* alpha-quartz silicon(IV) oxide (space group P3₂21), vacancy-P pair (VSi–PSi), net spin 0 μB at charge -1 and 1 μB at charge -2: hybrid DFT (HSE06) (remark: one charge is never the lowest (negative U)) double acceptor level (−/2−) above Ev 5.23 eV, double acceptor level (−/2−) below Ec 2.59 eV